HfZrCTe [P-3m1], Ta substituting for Hf, 1 in 8; PBEsol; substitution energy 1.17 eV
Ni3Pt4W2, (100)-oriented film, thickness t ≈ 8 Å (ordered-cell indices), Cu substitution at the outermost Ni sites; HSE03; work function 4.08 eV